Calculated properties

Crystal, Symmetry, System, Functional, Result
Ba4O3, R-3m, -, r2SCAN meta-GGA, "London penetration depth without defects in r2SCAN, with any correction for spin-orbit coupling 97 nm; coherence length without defects in r2SCAN, with any correction for spin-orbit coupling 3519 nm; product of λ and the phonons' mean square energy in r2SCAN, with any correction for spin-orbit coupling 130 meV²; logarithmic mean energy of the phonons that couple in r2SCAN, with any correction for spin-orbit coupling 12.4 meV"
TiNb4O5, P4/mmm, spin-orbit: if heavy, r2SCAN meta-GGA, "London penetration depth without defects in r2SCAN, with any correction for spin-orbit coupling 67 nm; coherence length without defects in r2SCAN, with any correction for spin-orbit coupling 453 nm; spread of the superconducting gap over the Fermi surface in r2SCAN, with any correction for spin-orbit coupling 106 %; product of λ and the phonons' mean square energy in r2SCAN, with any correction for spin-orbit coupling 414 meV²"